single gas-phase pair of neutral Ag and W atoms, lowest-energy electronic solution found, head-on encounter, energy as E_CM | scalar-relativistic Hartree-Fock (remark: not checked against measurements) | minimum approach distance at an energy of 300 eV 0.964 angstrom | minimum approach distance at an energy of 1000 eV 0.730 angstrom | minimum approach distance at an energy of 3000 eV 0.537 angstrom
Al0.67Sc0.33N in the flat-layer P6_3/mmc-type hexagonal structure (planarity imposed), 8.33% of cation sites occupied by La, wz (0001) in-plane lattice, ε_∥ = +3%, 1 SQS, Al28Sc16La4N48 | DFT (LDA) (remark: not checked against measurements) | unit-cell parameter a 3.407 angstrom | c-axis length 4.460 angstrom
cyclopentadienyl on NiSi(111) with mixed Ni–Si termination, cell cross-section 1.54 nm^2 | rev-vdW-DF2 (remark: not checked against measurements; the surface itself rearranges) | average formation energy per adsorbate with respect to CH4 and H2 gases, 3.9 adsorbates/nm² 4.99 eV
a-In-Zn-O (cation ratio In:Zn = 1:5), O atom (bonded to 1 In and 3 Zn; 3.78 Å from the defect) at an O vacancy holding one H (charge +1; as H on metal; the missing O was bonded to 4 Zn; nearest metals Zn at 2.0 Å, Zn at 2.1 Å, Zn at 2.2 Å, Zn at 2.6 Å and Zn at 3.6 Å) | DFT-r2SCAN (remark: not checked against measurements; a learned potential made the glass; includes a lasting rearrangement of the glass; without the cell's charged background, about 0.2 eV higher per unit of positive charge; with the core hole its sign may differ) | initial-state O 1s binding energy relative to the average for oxygen in the defect-free film 0.04 eV | initial-state ΔBE(O 1s) vs. the same atom without the defect 0.10 eV
clean Cu(111), bis(ethylcyclopentadienyl)ruthenium adsorbed on a full inhibitor layer of aniline (bound by aniline → C6H6N* + ½ H2; 5.4 per nm²), simulation cell cross-section 1.48 nm² | r²SCAN+rVV10 | d_min(H_molecule–H_inhibitor) 2.22 angstrom | precursor Ru height above the top non-hydrogen atom of the undisturbed layer 4.7 angstrom | q_Bader of the adsorbed molecule 0.00 e
aqueous cleavage of the Si-H bond of SiH-H on an edge of a ten-atom cage cut from silicon and capped with H, as on a (100) face (a cluster model of silicon) by OH⁻, 3 extra explicit H2O, [etchant] = 1 M, associative pathway | ωB97M-V/SMD//B3LYP-D4 (remark: this method missed its lab check) | maximum Gibbs energy rise from the reactants or any minimum to a later transition state at 25 °C 64.7 kJ mol⁻¹ | log10(k_Eyring/s⁻¹) per bond at 25 °C with 1 mol/L etchant 1.5 | log10 of the bimolecular Eyring rate constant per bond (L mol⁻¹ s⁻¹, 25 °C, dilute limit) 1.5
GaAs [F-43m], interstitial Li at the intrinsic stacking fault on (111), charge +1, relative to its lowest site in the bulk on the polar fault's lower-energy side | PBEsol on rescaled r²SCAN geometries (VASP) (remark: not checked against measurements; a relaxation didn't converge; uncertain by about 0.005 eV from the potential step across the fault) | relative energy of the site coordinated by 3 As and 3 Ga atoms, 1.6 Å from the fault centre towards the cation-terminated face -0.056 eV
HCl-dosed β-Si3N4(0001) with 6.0 nm⁻² NH2 and 6.0 nm⁻² NH, at HCl coverage 0.7 nm⁻², 1.50 nm^2 surface supercell | r²SCAN+rVV10 | mean Bader charge per added hydrogen atom bonded to 1 N 0.49 e | average H–N bond length of added H bonded to 1 N 1.067 angstrom
AlN [#186], ordered alloy with zinc at a site fraction x = 1/8 on the aluminum sublattice, hexagonal wurtzite, P3m1-symmetric Al7ZnN8 cell with no net charge, stretched along [0001], free of lateral and shear stress | DFT-r2SCAN | true tensile stress at 15% strain 40.6 GPa | true tensile stress at 15.6% strain 40.6 GPa | true tensile stress at 15.9% strain 39.5 GPa
m-HfO2, gold on the hafnium site, charge -2, spin 1/2, about C1 symmetry, nucleus: O with 2 Hf at 1.98 to 2.10 Å and 1 Au at 2.06 Å, 2.06 Å from the atom with the most spin | DD-PBE0 on HSE06 geometries | isotropic hyperfine interaction with the oxygen-17 nucleus -59.6 MHz | anisotropic ¹⁷O hyperfine coupling constant b (A∥ = a + 2b) -15.4 MHz | ¹⁷O quadrupole coupling constant -3.96 MHz | spin-up minus spin-down electron count in the atom's Voronoi cell 0.093 electrons
(0001) face of alpha-quartz SiO2 bearing 9.7 geminal silanols per square nanometer, etch step (*O)SiF3 + HCl(g) + H2O(g) → *OH + H2O(g) + SiClF3(g) (HCl breaking the last Si-O back bond, with H2O as the proton's relay; once the site has reacted with 1 HF), supercell cross-section 1.44 nm² | r²SCAN+rVV10 (remark: not checked against measurements; a better way to the gas may need less) | desorption energy E_des of both gas-phase products 1.42 eV
F-atom loss on electron ionization of gaseous CoF(OH) (products: Co(OH)⁺ + F + 2 e⁻) | r²SCAN-D4//ωB97X-D3(BJ) (remark: not checked against measurements) | thermodynamic threshold (T = 0 K) 13.48 eV
an extra Zn atom in amorphous CaMgSi2O6, charge +2, Fermi level at mid-gap, mean over cells' lowest sites | DFT-r2SCAN (remark: not checked against measurements; a learned potential made the glass) | solution energy with bulk zinc as the reference state 0.10 eV | dissolution energy with respect to a free Zn atom -1.38 eV
surface reaction Mo(CH2CHCHCH2)(ads) + O(ads) → Mo(CH2CHCCH2)(ads) + OH(ads) on Mo(110) | optB88-vdW//rev-vdW-DF2 (remark: the same calculation in rev-vdW-DF2 missed its lab check) | transition-state energy relative to the separately adsorbed reactants 1.81 eV
amorphous In-Ga-Zn oxide (In:Ga:Zn = 3:1:2), O atom (neighbours Ga at 1.88 Å (which has 4 O), Zn at 1.94 Å (4 O), Ga at 2.07 Å (5 O)), defect-free, quenched sample 4, 1 eV broadening, energy scale calibrated to ZnO's measured peak | r²SCAN with a full core hole (remark: such values missed their lab check; a learned potential made the glass) | oxygen K-edge XAS onset (0.25 Mb cross-section threshold) 532.17 eV | center of mass of the O K-edge XAS spectrum between 528 and 548 eV 538.60 eV | 1st peak energy in O K-XANES (of 4 peaks) 534.8 eV | position of the 2nd of 4 oxygen K-edge absorption peaks 538.4 eV | E_peak (O K-edge absorption, peak 3 of 4) 543.0 eV | position of the 4th of 4 absorption peaks at the O K edge 546.0 eV
cubic Au [#225], unsupported (111) film with a thickness of 1.19 nm, made, 5 monolayers, 300 K, transport along [1-21] | PBEsol on rescaled r²SCAN geometries (remark: not checked against measurements) | G_ball/W 13.1 G₀/nm | Sharvin conductance per unit area 0.863 ×10¹⁵ S/m² | conductance per unit cross section relative to bulk in the ballistic limit 0.977 | conductivity relative to bulk at the same constant relaxation time 0.970